1. Se vacancy with added 2 F near the interface of amorphous Al2O3 on monolayer WSe2, within 1L WSe2, 1.6 Å away from interface no. 1: HSE06+D3(BJ) (remark: one site in one model; the passivant doesn't stay bonded at the defect; this method missed its lab check) A_iso(183W) of the atom with the highest spin population, q = -3 -4.8 MHz